Simulation summary

transition-state theory on r2SCAN+rVV10 predicts that a single Nb adatom on monolayer h-BN (remark: this method missed its lab check on barriers; the search for paths was incomplete; the prefactor is assumed, and may be tenfold off) has a jump rate per path along the easiest diffusion direction at 25 °C of 5.1e+06 s⁻¹, a jump rate per path along the easiest diffusion direction at 100 °C of 1.1e+08 s⁻¹, a jump rate per path along the easiest diffusion direction at 250 °C of 3.7e+09 s⁻¹ and a jump rate per path along the easiest diffusion direction at 400 °C of 2.8e+10 s⁻¹. LC-ωPBE predicts that unsaturated Si bond on an Si atom bonded to one Ge, one O and one Si near the interface of HfO2/SiO2 on Si0.5Ge0.5(001) with the in-plane lattice constant of Si (0.7 Å into the Si0.5Ge0.5 from interface 1, the upper (001) face of Si0.5Ge0.5 against SiO2, total charge 0, reaction: Si• + NH3 → Si-NH2 + H) (remark: one path at one site in one model; the released atom ends up bonded, not free; not checked against measurements) has a ΔEFS vs. DB⁰ + NH3(g) of -0.33 eV.